| compound | space group | case | functional | remark | result |
|---|---|---|---|---|---|
| LaNiGe2 | Pnma | (110) surface, 9.0 Å film | PET-OMat-S (machine-learned potential) | - | surface energy 0.97 J/m2 |
| Sn₂GeBr₆ | P-31m | - | r2SCAN+rVV10 | - | energy of formation -0.90 eV/atom |
| Fe₄CoPt₃ | I4/mmm | (100)-oriented surface, 5.6 Å film | r²SCAN | - | surface energy 2.30 J/m2 |
| Au₃GaSn | P2₁/m | (010)-oriented surface, 4.2 Å film | r²SCAN | - | density of states within about 0.2 eV of the Fermi level 0.358 states/eV per atom |
| ZrAuGe₂ | C2/m | neutral Au self-interstitial (Auᵢ), 32-atom cell, from the pure elements | HSE06 | doubtful: it includes the strain energy of another functional's geometry | defect formation energy 1.36 eV |
| Y₂PdAu₃Ga₄ | C222 | Li atom occupying a Ga lattice site (Li(Ga)) (site 2 of 3), 1 in 12 | r²SCAN | - | lattice constant a 5.999 Å; lattice constant b 6.007 Å; lattice constant c 10.66 Å; mean distance from the doped site to its 4 nearest neighbours 2.592 Å; change in volume per atom -0.100 % |
| Mg2ZrTiNi4Bi4 | I-4 | - | PET-OMat-S (machine-learned potential) | - | shear modulus (Hill average) 48.48 GPa; Young's modulus (Hill average) 123.5 GPa; highest zone-centre vibration of the computed cell 233.6 cm⁻¹; energy of mixing from MgZrNi2Bi2 and MgTiNi2Bi2 in the I-42d structure 3.048 meV/atom; Poisson's ratio (Hill average) 0.274; longitudinal speed of sound in a polycrystal 4.220 km/s |
| Li2UTe3 | C2/m | (010) surface, 6.4 Å film | PBEsol | - | net moment 0.33 μB/atom |
| Ca₅RhPd₄ | P4/mmm | (101)-oriented surface, 10.3 Å film | r²SCAN | - | mean distance to the nearest neighbour 2.855 Å; distance between the film's outermost nuclei 10.48 Å; shortest distance between two atoms 2.725 Å |
| 3R-MoS2 | R3m | Se substituting for Mo, 1 in 12 | PET-OMat-S+D3(BJ) (machine-learned potential) | - | substitution energy 5.72 eV |
| NiWO4 | P21/c | (010) surface, 9.3 Å film | r²SCAN | - | ionization energy 7.50 eV |
| NaCaNi₄In₄ | P-1 | - | GAM | - | volume 21.5 Å³/atom |
| MgZn₃SSe₃ | Cm | (010)-oriented surface, 6.0 Å film | LDA | - | ionization energy 6.22 eV |
| La₄IrRh₃Au₂ | Cm | - | r2SCAN-L | - | density of states within about 0.4 eV of the Fermi level 0.637 states/eV per atom; energy of mixing from La2Rh2Au and La2Ir2Au in the Cmmm structure -0.915 meV/atom |
| Mo₂WPt₁₂ | I4/m | - | EAM (force field) | - | bulk modulus 234 GPa |
| NbW₆Mo | Cmmm | Hf atom occupying a W lattice site (Hf(W)) (site 2 of 3), 1 in 24 | r2SCAN+rVV10 | - | substitution energy 0.09 eV |